rutile SnO2 (P42/mnm), Ga on Sn's site next to N on O's site, charge -1, spin 1/2, about C2v symmetry, nucleus: Sn with 5 O at 2.07 to 2.09 Å and 1 N at 2.11 Å, 2.11 Å from the atom with the most spin, mean of 2 alike by HSE06 (remark: the isotropic part lacks core polarization) => principal ¹¹⁹Sn hyperfine value (smallest in size) 424 MHz, principal ¹¹⁹Sn hyperfine value (middle in size) 428 MHz, principal ¹¹⁹Sn hyperfine value (largest in size) 459 MHz